Computed values

wurtzite AlN carrying Ca on the cation sublattice at 4.17% site occupancy and O on the anion sublattice at 4.17% site occupancy, stress-free, one quasi-random Al46Ca2N46O2 cell by PBEsol (remark: the same calculation in r2SCAN+rVV10 missed its lab check) -> electromechanical coupling factor kt² 8.9 %
wurtzite GaN with Zn on 4.17% of the cation sites and Ge on 4.17% of the cation sites, stress-free, one quasi-random Ga44Zn2Ge2N48 cell by LDA (remark: not checked against measurements) -> electromechanical coupling factor kt² 1.6 %
Zn and Ti co-doped wurtzite AlN (16.7% and 16.7% of cation sites, respectively), (0001) film at -3% biaxial strain, one quasi-random Al32Zn8Ti8N48 cell by r²SCAN (remark: the same calculation in r2SCAN+rVV10 missed its lab check) -> electromechanical coupling factor kt² 1.7 %
wurtzite Al0.75Sc0.25N with Zr on 6.25% of the cation sites and compensating vacancies on 2.08% of the cation sites, (0001) film at +3% biaxial strain, one quasi-random Al32Sc12Zr3N48 cell by PBEsol (remark: the same calculation in r2SCAN+rVV10 missed its lab check; linear only in small fields; functionals disagree widely) -> electromechanical coupling factor kt² 38.5 %
wurtzite Ga0.75Sc0.25N with B on 2.08% of the cation sites, stress-free, one quasi-random Ga35Sc12BN48 cell by LDA (remark: not checked against measurements) -> electromechanical coupling factor kt² 7.7 %
Sr and Hf co-doped wurtzite GaN (25% and 25% of cation sites, respectively), stress-free, one quasi-random Ga24Sr12Hf12N48 cell by r²SCAN (remark: not checked against measurements) -> electromechanical coupling factor kt² 9.5 %
wurtzite Al0.75Sc0.25N with Ti on 12.5% of the cation sites and compensating vacancies on 4.17% of the cation sites, stress-free, one quasi-random Al28Sc12Ti6N48 cell by LDA (remark: the same calculation in r2SCAN+rVV10 missed its lab check; functionals disagree widely) -> electromechanical coupling factor kt² 51.0 %
wurtzite Zn0.67Mg0.33O with Sn on 4.17% of the cation sites and compensating vacancies on 4.17% of the cation sites, stress-free, one quasi-random Zn28Mg16Sn2O48 cell by PBEsol (remark: not checked against measurements; functionals disagree widely) -> electromechanical coupling factor kt² 37.8 %
wurtzite-type AlN with lutetium substituted on 16.7% of the cation sites, (0001) film at -2% biaxial strain, one quasi-random Al40Lu8N48 cell by r2SCAN+rVV10 (remark: this method missed its lab check) -> electromechanical coupling factor kt² 5.8 %
Ca and Si co-doped wurtzite AlN (4.17% and 4.17% of cation sites, respectively), stress-free, one quasi-random Al44Ca2Si2N48 cell by PBEsol (remark: the same calculation in r2SCAN+rVV10 missed its lab check) -> electromechanical coupling factor kt² 7.5 %
wurtzite AlN carrying Si on the cation sublattice at 2.08% site occupancy and C on the anion sublattice at 2.08% site occupancy, stress-free, one quasi-random Al47SiCN47 cell by LDA (remark: the same calculation in r2SCAN+rVV10 missed its lab check) -> electromechanical coupling factor kt² 7.9 %
Mg and V co-doped wurtzite AlN (8.33% and 4.17% of cation sites, respectively), stress-free, one quasi-random Al42Mg4V2N48 cell by HSE06 (remark: the same calculation in r2SCAN+rVV10 missed its lab check) -> electromechanical coupling factor kt² 7.4 %
wurtzite-type GaN with yttrium substituted on 33.3% of the cation sites, (0001) film at +2% biaxial strain, one quasi-random Ga32Y16N48 cell by r²SCAN (remark: not checked against measurements) -> electromechanical coupling factor kt² 13.0 %
wurtzite GaN with Zn on 12.5% of the cation sites and Zr on 12.5% of the cation sites, stress-free, one quasi-random Ga36Zn6Zr6N48 cell by LDA (remark: not checked against measurements) -> electromechanical coupling factor kt² 8.6 %
Mg and Zr co-doped wurtzite AlN (8.33% and 8.33% of cation sites, respectively), (0001) film at -1% biaxial strain, one quasi-random Al40Mg4Zr4N48 cell by LDA (remark: the same calculation in r2SCAN+rVV10 missed its lab check) -> electromechanical coupling factor kt² 9.7 %
silicon-doped wurtzite AlN (6.25% of the cation sites) with 2.08% compensating cation vacancies, (0001) film at -1% biaxial strain, one quasi-random Al44Si3N48 cell by PBEsol (remark: the same calculation in r2SCAN+rVV10 missed its lab check) -> electromechanical coupling factor kt² 5.9 %